formula; space group; functional; CBM effective mass [m_e]
CsScInCl6; P312; r²SCAN+rVV10; 12.00
SrRhF6 (strontium rhodium fluoride); R-3; DFT-r2SCAN; 40.00
AgMgCo2F8 (silver magnesium cobalt fluoride); Amm2; r²SCAN+U; 14.00
C12H12AgK5N2O22S4; P-1; r²SCAN+rVV10; 18.00
Cs3InI4 (cesium indium iodide); Cmmm; r²SCAN+rVV10; 0.65
SnSb2O6; P-31m; DFT-r2SCAN; 0.39
TiAs2O7; P21/c; DFT-r2SCAN; 3.30
Rb2Mo3O9(SeO3); P63; DFT-r2SCAN; 8.80
PaOAt2; R3m; r²SCAN+rVV10; 0.45
YCrTaO6; P-31c; r²SCAN+U; 1.80
Co2GeO3; P-1; r²SCAN+U; 2.10
Sc2Se3; P-31c; DFT-r2SCAN; 1.20
Na2TlInCl6; R3; r²SCAN+rVV10; 2.70
RbKBa2Br6 (rubidium potassium barium bromide); R3; r²SCAN+rVV10; 0.43
C12H13N3O4S; P-1; r²SCAN+rVV10; 8.00
Cs2NaTlAs2; Ibam; r²SCAN+rVV10; 0.70